First-principles data

post-reaction complex of the ligand exchange Mo(CH2CHCH2)4 + BH3 → MoH(CH2CHCH2)3 + BH2CH2CHCH2 in the gas phase, spin multiplicity 1 / ωB97X-D3(BJ) / molar entropy at 298 K and 1 bar referenced to the isolated reactants -121.1 J/(mol K) / length of the additional Mo-B bond between the two reactants 2.39 Å / Mo-B MBO (additional reactant–reactant bond) 0.46 / length of the additional Mo-H bond between the two reactants 1.89 Å / Mo-H MBO (additional reactant–reactant bond) 0.33 / overall charge on the first reactant's atoms by Hirshfeld (stockholder) partitioning 0.18 e
intermediate of the gas-phase ligand exchange Nb(CH3O)5 + SiH3N(CH3)2 → Nb(N(CH3)2)(CH3O)4 + SiH3OCH3, S = 0, new bonds formed and old bonds not yet broken / ωB97X-D3(BJ) / molar entropy at 298 K and 1 bar referenced to the isolated reactants -223.9 J/(mol K) / overall charge on the first reactant's atoms by Hirshfeld (stockholder) partitioning 0.07 e
product complex of the gas-phase protolysis WBr5 + HN(CH3)2 → W(N(CH3)2)Br4 + HBr, S = 1/2 / ωB97X-D3(BJ) / molar entropy at 298 K and 1 bar referenced to the isolated reactants -151.4 J/(mol K) / overall charge on the first reactant's atoms by Hirshfeld (stockholder) partitioning -0.10 e / total spin population on the atoms of the first reactant 1.02
the reactant complex of the gas-phase addition WOF4 + SiH3N(CH3)2 → W(N(CH3)2)(SiH3O)F4, singlet / ωB97X-D3(BJ) / molar entropy at 298 K and 1 bar referenced to the isolated reactants -192.4 J/(mol K) / overall charge on the first reactant's atoms by Hirshfeld (stockholder) partitioning -0.25 e